Calculated properties

Compound & Case & Functional & Remark & Result \\
\hline
the reaction Ru(CH2CHCHCH2)(PhEt)* → Ru(CH2CHCHCH2)* + PhEt* on Ru(0001) & PhEt: ethylbenzene & optB88-vdW//rev-vdW-DF2 & this method puts whole depositions too far uphill; a bond is so stretched that an adsorbate may be little more than its pieces & reaction energy at infinite separation of the adsorbed species -0.75 eV \\
reaction Al(dmap)* → Al* + dmap* on Al/Cu-terminated η2-CuAl(001) (axes b < c < a) & dmap: 1-dimethylamino-2-propoxide & rev-vdW-DF2 & this method puts whole depositions too far uphill & reaction energy at infinite separation of the adsorbed species 0.28 eV \\
reaction MoO2(CH3C(O)CHC(CH2)O)(acac)* → MoO2(acac)* + CH3C(O)CHC(CH2)O* on Mo(111) & acac: acetylacetonate & rev-vdW-DF2 & this method puts whole depositions too far uphill & reaction energy at infinite separation of the adsorbed species -0.38 eV \\
Al(C$_{2}$H$_{5}$)_ads + H_ads → Al_ads + C$_{2}$H$_{6}$_ads on aluminum-terminated Ni$_{2}$Al$_{3}$(10$\bar{1}$1) & - & r2SCAN+rVV10//rev-vdW-DF2 & this method puts whole depositions too far uphill & reaction energy at infinite separation of the adsorbed species 0.24 eV \\
hydroxylated α-Al$_{2}$O$_{3}$(0001) surface (15.3 bridging OH nm⁻²) & reaction O-H* + (O)2AlMe* → (O)3Al* + CH4 (later ligand exchange; following O-H* + AlMe3 → O-AlMe2* + CH4 and then O-H* + O-AlMe2* → (O)2AlMe* + CH4; the grafted Al is bonded to two O and one OH of the surface), 1.37 nm² cell & RPBE//r2SCAN+rVV10 & not checked against measurements & energy of reaction to the separated products -0.16 eV; reaction energy to separated products at the most favorable site found -0.34 eV; reaction energy, final state = products on the surface before desorption -0.05 eV; product desorption energy -0.11 eV \\
transfer of one hydrogen atom from CH$_{3}$OH* to the surface, leaving CH$_{2}$OH*, on Rh(211) initially covered with 1.7 Cp rings/nm² & 1.78 nm² cell & optB88-vdW//rev-vdW-DF2 & not checked against measurements; the search may have missed a lower arrangement of the layer & reaction energy at infinite separation of the adsorbed species -0.32 eV \\
α-cristobalite SiO2(101) with 4.9 single silanols per nm² & reaction O-H* + ZrCp(NMe2)3 → O-Zr(NMe2)3* + CpH (first ligand exchange), 1.63 nm² cell & HSE06-D3(BJ)//r2SCAN+rVV10 with a ωB97M-V cluster correction & not checked against measurements; other bonds change too & ΔE$_{rxn}$ (separated reactants → separated products) -2.21 eV; reaction energy from isolated reactants to adsorbed products (before desorption) -1.52 eV \\
reaction Al(N(CH3)2)(dmap)* → Al(N(CH3)2)* + dmap* on Al-terminated NiAl(100) & dmap: 1-dimethylamino-2-propoxide & optB88-vdW//rev-vdW-DF2 & this method puts whole depositions too far uphill & reaction energy at infinite separation of the adsorbed species 0.03 eV \\
bare monoclinic ZrO2(-111) & reaction ZnEt* → Zn* + Et* (further dissociation; following ZnEt2 → ZnEt* + Et*; the grafted Zn is bonded to one O of the surface), 1.33 nm² cell & HSE06-D3(BJ)//r2SCAN+rVV10 & not checked against measurements & reaction energy ΔE 2.10 eV \\
surface reaction CHCNH* → CHCN* + H* over θ-CuAl$_{2}$(101) (Al/Cu termination) & - & optB88-vdW//rev-vdW-DF2 & not checked against measurements & reaction energy at infinite separation of the adsorbed species -0.29 eV \\
surface reaction Hf(NH$_{3}$)Cl$_{3}$(ads) → Hf(HCl)(NH$_{2}$)Cl$_{2}$(ads) on HfN(100) with Hf/N termination & - & RPBE//rev-vdW-DF2 & this method puts whole depositions too far uphill & reaction energy at infinite separation of the adsorbed species 1.57 eV \\
reaction Ir(EtCp)(cod)* → Ir(cyclo[CH2CH2CHCHCH2CHCHCH])(EtCp)* + H* on Ir(100) & cod: 1,5-cyclooctadiene & RPBE//rev-vdW-DF2 & this method puts whole depositions too far uphill; an adsorbate's ring lies on the surface, and has nearly left its metal & reaction energy at infinite separation of the adsorbed species -1.55 eV \\
amorphous Si$_{3}$N$_{4}$ with NH$_{2}$ and NH surface densities of 4.3 and 4.3 nm⁻² & etch step (*N)2SiF2 + HF(g) + HF(g) → (*N)SiF3 + *NH + HF(g) (HF breaking the Si-N back bond, with a second HF as the proton's relay; once the site has reacted with 1 HF), at the Si that starts bonded to F at 1.59, F at 1.60, N at 1.71 and N at 1.73 Å, whose 1.71 Å bond breaks, 1.16 nm² cell & r2SCAN+rVV10 & not checked against measurements; one patch of a glass that a learned potential made; one site of one small amorphous model; the surface is metastable, as it has a lower form & E(separated products) − E(separated reactants) at the best site found -1.49 eV \\
dimer-reconstructed Si(100)-(2×1) surface with each dimer atom capped by one F & etch step (*Si)2(*SiF)CF + F(g) → (*Si)2CF2 + *SiF• (F• breaking the C-Si dimer bond, from the C side; C in place of the reacting Si atom), 1.18 nm² cell & RPBE//r2SCAN+rVV10 & not checked against measurements & lowest reaction energy found among the sites, separated reactants to product -2.22 eV \\
the reaction Zr(C2H5)Cl3* → ZrCl3* + C2H5* on Al-terminated D023-ZrAl3(110) & - & r2SCAN+rVV10//rev-vdW-DF2 & this method puts whole depositions too far uphill & reaction energy at infinite separation of the adsorbed species 0.56 eV \\
dissociation step Al(L)Cl* → Al(L)* + Cl* (L = N,N'-dimethylacetamidinate) on the Al/Ru-terminated RuAl(110) slab & Me-amd: N,N'-dimethylacetamidinate & optB88-vdW//rev-vdW-DF2 & this method puts whole depositions too far uphill & reaction energy at infinite separation of the adsorbed species 0.20 eV \\
the reaction cyclo[C(CH3)CH2CH2CHCH]* → MeCpH* + H* on Si-terminated HfSi(210) (axes b < c < a) & MeCpH: 1-methylcyclopentadiene & rev-vdW-DF2 & not checked against measurements & reaction energy at infinite separation of the adsorbed species 0.00 eV \\